| Crystal | System | Theory | Remark | Result |
|---|---|---|---|---|
| Sigma 3 (111)[11̄0] symmetric tilt GB in fcc silver | stretched perpendicular to the GB plane at 0 K, in-plane lattice parameters fixed, bicrystal of 12 sites, 2.9 Å minimum width, GBs 14 Å apart, energy cutoff of 450 eV, strain measured from the undoped bicrystal length, tension taken as positive | DFT-r2SCAN | not fully relaxed | normal component of stress at 18.75% extension 9.1 GPa; normal component of stress at 19.5% extension 8.2 GPa; normal component of stress at 24% extension 8.9 GPa |
| fcc Cu bicrystal with substitutional Au at its Σ5 (210)[001] symmetric tilt boundary | Au at one atom per 0.14 nm² of GB, loading along the GB normal at 0 K, no Poisson relaxation, 30-site bicrystal cell, narrowest dimension 3.6 Å, GB separation 12 Å, strain from clean bicrystal length L_0, σ > 0 in tension | DFT-r2SCAN | - | normal component of stress at 0% extension -5.3 GPa; normal component of stress at 3% extension 1.0 GPa; normal component of stress at 6% extension 6.2 GPa; normal component of stress at 9% extension 10.3 GPa; normal component of stress at 12% extension 13.7 GPa; normal component of stress at 15% extension 16.3 GPa |
| a perfect crystal of bcc Mo | pulled normal to (431) at 0 K with the lateral lattice held and no shear, in its smallest cell, which allows no slip, tension positive | RPBE | - | normal component of stress at 31.5% extension 40.0 GPa; normal component of stress at 33% extension 39.9 GPa; normal component of stress at 36% extension 39.4 GPa; normal component of stress at 39% extension 38.7 GPa |
| perfect crystal of hcp Ru | (101̄5) planes pulled apart along their normal at 0 K, in-plane lattice constrained, no shear, smallest repeat cell with slip ruled out, positive for tension | DFT-r2SCAN | - | normal component of stress at 0% extension -0.1 GPa; normal component of stress at 3% extension 17.6 GPa; normal component of stress at 6% extension 31.1 GPa; normal component of stress at 9% extension 40.7 GPa; normal component of stress at 12% extension 43.7 GPa; normal component of stress at 12.75% extension 41.9 GPa |